Calculated properties

## t-PbTiO3(001) (space group P4mm) between Ru-terminated RuAl(001) electrodes in short circuit, 16 cation layers, TiO2 below, PbO above, CsCl-type RuAl lattice-matched to the film, abrupt interfaces, monodomain, polarization oriented toward the top interface, numbering from the bottom interface (P points away from it)
r2SCAN+rVV10 results
remark: not checked against measurements; the electrode is strained by up to 8.0%
out-of-plane polar off-centering of cations relative to anions in cation plane 1: 0.34 Å
out-of-plane polar off-centering of cations relative to anions in cation plane 2: 0.44 Å
out-of-plane polar off-centering of cations relative to anions in cation plane 3: 0.33 Å
out-of-plane polar off-centering of cations relative to anions in cation plane 4: 0.46 Å
out-of-plane polar off-centering of cations relative to anions in cation plane 5: 0.33 Å
out-of-plane polar off-centering of cations relative to anions in cation plane 6: 0.46 Å

## a shorted capacitor of wurtzite Al0.67Sc0.33N (0001) between Mo(110) electrodes, 8 cation planes thick, ordered alloy with zigzag chains of the rarer cation, bcc Mo strained to fit the film, abrupt single-domain model, with Sc in place of all the outermost cations at its top interface, polarized toward the top interface, planes counted from the interface that the polarization points away from
r2SCAN+rVV10 results
remark: not checked against measurements
out-of-plane polar off-centering of cations relative to anions in cation plane 1: 0.56 Å
out-of-plane polar off-centering of cations relative to anions in cation plane 2: 0.53 Å
out-of-plane polar off-centering of cations relative to anions in cation plane 3: 0.54 Å
out-of-plane polar off-centering of cations relative to anions in cation plane 4: 0.55 Å
out-of-plane polar off-centering of cations relative to anions in cation plane 5: 0.54 Å
out-of-plane polar off-centering of cations relative to anions in cation plane 6: 0.53 Å

## a shorted capacitor of wurtzite Al0.67Sc0.33N (0001) between Pt(111) electrodes, 8 cation planes thick, ordered alloy with zigzag chains of the rarer cation, fcc Pt strained to fit the film, abrupt single-domain model, with Ta in place of the metal of the electrode's first plane at its top interface, polarized away from the top interface, planes counted from the interface that the polarization points away from
r2SCAN+rVV10 results
remark: not checked against measurements; an electrode reconstructed
out-of-plane polar off-centering of cations relative to anions in cation plane 1: 0.62 Å
out-of-plane polar off-centering of cations relative to anions in cation plane 2: 0.53 Å
out-of-plane polar off-centering of cations relative to anions in cation plane 3: 0.54 Å
out-of-plane polar off-centering of cations relative to anions in cation plane 4: 0.55 Å
out-of-plane polar off-centering of cations relative to anions in cation plane 5: 0.55 Å
out-of-plane polar off-centering of cations relative to anions in cation plane 6: 0.54 Å

## wurtzite-type AlN(0001) layer contacted on both sides by grounded RhAl(110) electrodes, 8 cation planes thick, CsCl-type RhAl strained to fit the film, abrupt single-domain model, polarized from bottom to top, with one N moved from the film's outermost layer into the electrode at the bottom interface, one per 83 Å², neutral cell, planes counted from the interface that the polarization points away from
r2SCAN+rVV10 results
remark: not checked against measurements; the electrode is strained by up to 6.4%; an electrode reconstructed
out-of-plane polar off-centering of cations relative to anions in cation plane 1: 0.54 Å
out-of-plane polar off-centering of cations relative to anions in cation plane 2: 0.58 Å
out-of-plane polar off-centering of cations relative to anions in cation plane 3: 0.59 Å
out-of-plane polar off-centering of cations relative to anions in cation plane 4: 0.59 Å
out-of-plane polar off-centering of cations relative to anions in cation plane 5: 0.59 Å
out-of-plane polar off-centering of cations relative to anions in cation plane 6: 0.59 Å